Crystal & Case & Method & Remark & Result \\
\hline
reduced-density amorphous InGaZnO$_4$ (ρ = 4.75 g cm⁻³) & O atom (neighbours In at 2.05 Å (which has 3 O), In at 2.05 Å (5 O), In at 2.08 Å (4 O); 4.12 Å from the defect) at an O vacancy holding one H (charge 0; as H on metal; the missing O was bonded to 2 In and 1 Zn; nearest metals In at 2.1 Å, Zn at 2.5 Å, In at 2.5 Å, Zn at 2.6 Å and Zn at 3.7 Å) & r2SCAN & a learned potential made the glass; this form is never the stable one in HSE06 & integrated s spin density within the atom's PAW sphere 0.007 electrons; p-electron spin moment of the atom within its PAW sphere 0.063 electrons \\
a-In–Ga–Zn–O with cation ratio In:Ga:Zn = 1:4:1 & H atom (neighbours Ga at 1.54 Å (which has 3 O); nearest O at 2.52 and 2.63 Å) at an O vacancy with one H 4.3 Å away (charge 0; as H on metal; the missing O was bonded to 3 Ga; the metals nearest to the vacant site are Ga at 1.7 Å, Zn at 2.0 Å, In at 2.1 Å, Ga at 3.1 Å and Zn at 3.4 Å) & HSE06 on r²SCAN geometries & a learned potential made the glass; this form is never the stable one in HSE06 & integrated s spin density within the atom's PAW sphere 0.001 electrons \\